Crystal	Symmetry	System	Method	Result
titanium indium nitride Ti$_{3}$InN$_{2}$	P6$_{3}$/mmc	-	PBEsol+DMFT	largest lasting moment of a d shell in the paramagnet 0.140 μB; largest instantaneous moment of a d shell 1.537 μB
fluorite calcium difluoride	-	Pd substituting for Ca, 1 in 8	PBEsol+DMFT	largest lasting moment of a d shell in the paramagnet 1.882 μB; largest instantaneous moment of a d shell 1.912 μB
tantalum niobium vanadium nitride Ta$_{2}$NbV$_{2}$N$_{5}$	P3m1	W substituting for vanadium (site 1 of 2), 1 in 8	PBEsol+DMFT	largest lasting moment of a d shell in the paramagnet 0.067 μB; largest instantaneous moment of a d shell 1.682 μB
sodium copper manganese selenide NaCuMnSe$_{2}$	Cm	Zn substituting for Cu, 1 in 6	PBEsol+DMFT	largest lasting moment of a d shell in the paramagnet 4.759 μB; largest instantaneous moment of a d shell 4.785 μB
intermetallic NiAu$_{2}$(001) surface	C2/m	13.4 Å film	PBEsol+DMFT	largest lasting moment of a d shell in the paramagnet 0.471 μB; largest instantaneous moment of a d shell 1.018 μB; mass enhancement of the quasiparticles 2.746
orthorhombic perovskite yttrium orthoscandate	-	Nb substituting for Y, 12.5% Nb	PBEsol+DMFT	largest lasting moment of a d shell in the paramagnet 1.759 μB; largest instantaneous moment of a d shell 2.041 μB
intermetallic LaPtPdGa$_{2}$(100) surface	P4/nmm	4.3 Å film	PBEsol+DMFT	largest lasting moment of a d shell in the paramagnet 0.021 μB; largest instantaneous moment of a d shell 0.733 μB; mass enhancement of the quasiparticles 1.003
molybdenum vanadium sulfide MoVS$_{4}$	-	neutral antisite vanadium on the Mo sublattice in a sheet, 36-atom cell	PBEsol+DMFT	largest lasting moment of a d shell in the paramagnet 0.419 μB; largest instantaneous moment of a d shell 1.799 μB
Cu3Au-type MnPt$_{3}$	-	Zn substituting for Pt, 1 in 24	PBEsol+DMFT	largest lasting moment of a d shell in the paramagnet 3.943 μB; largest instantaneous moment of a d shell 4.051 μB
AZTS	I$\bar{4}$2m	Cr substituting for Ag, 25% Cr	PBEsol+DMFT	largest lasting moment of a d shell in the paramagnet 4.688 μB; largest instantaneous moment of a d shell 4.722 μB
zirconium nickel phosphide ZrNi$_{4}$P$_{2}$	P4$_{2}$/mnm	-	PBEsol+DMFT	largest lasting moment of a d shell in the paramagnet 0.081 μB; largest instantaneous moment of a d shell 0.995 μB; mass enhancement of the quasiparticles 1.294
zirconium iron antimonide ZrFeSb	P6$_{3}$mc	-	PBEsol+DMFT	largest lasting moment of a d shell in the paramagnet 1.071 μB; largest instantaneous moment of a d shell 1.967 μB; mass enhancement of the quasiparticles 2.206
NiAg6Zn	P4/mmm	-	PBEsol+DMFT	largest lasting moment of a d shell in the paramagnet 0.461 μB; largest instantaneous moment of a d shell 0.983 μB; mass enhancement of the quasiparticles 1.966
manganese aluminum silicide Mn$_{3}$Al$_{9}$Si	P6$_{3}$/mmc	-	PBEsol+DMFT	largest lasting moment of a d shell in the paramagnet 0.857 μB; largest instantaneous moment of a d shell 2.062 μB
zinc-blende ZnSe	F-43m	Rh substituting for Zn, 1 in 16	PBEsol+DMFT	largest lasting moment of a d shell in the paramagnet 2.293 μB; largest instantaneous moment of a d shell 2.409 μB
vanadium zinc nitride V$_{2}$ZnN	P6$_{3}$/mmc	(10$\bar{1}$0) facet, 5.0 Å film	PBEsol+DMFT	largest lasting moment of a d shell in the paramagnet 0.647 μB; largest instantaneous moment of a d shell 2.007 μB; mass enhancement of the quasiparticles 1.526